Simulation summary

| Formula | Symmetry | Method | Enthalpy of formation [eV atom⁻¹] |
|---|---|---|---|
| LiIr4Al3 | I4/mmm | r2SCAN meta-GGA | -0.90 |
| Ca₂LaAgF₈ | I4/mmm | HSE06 hybrid DFT | -3.65 |
| CaIrSn2 | Cmcm | r2SCAN meta-GGA | -0.63 |
| pyrochlore Ca₂Ir₂O₇ | - | r2SCAN meta-GGA | -1.79 |
| V₃MoRu₂ | P-3m1 | r2SCAN meta-GGA | -0.32 |
| La₂Pt₃Si | Pmm2 | r2SCAN+rVV10 | -1.17 |
| Pt2Au3 | R-3m | r2SCAN+rVV10 | 0.02 |
| hcp Sc | P63/mmc | r2SCAN+rVV10 | 0.00 |